At the r²SCAN+U level, trigonal IrFe$_2$Ba$_3$O$_9$ (P-3m1) shows an average Bader volume of Ba of 20.8 Å3, an average Bader volume of Fe of 7.8 Å3, an average Bader volume of Ir of 10.4 Å3 and an average Bader volume of O of 12.1 Å3.
At the r2SCAN meta-GGA level, orthorhombic SnAcCaN$_3$ (Pmmn) shows an n-type DOS effective mass of 0.28 m0, a 300 K effective density of conduction-band states N$_C$ of 3.7e+18 cm⁻³, an energy difference between the first and second conduction bands of 0.60 eV, an effective mass of a hole (m*$_h$) of 0.69 m0, a hole density-of-states effective mass of 1.7 m0 and a N$_v$ at 300 K of 5.4e+19 cm⁻³.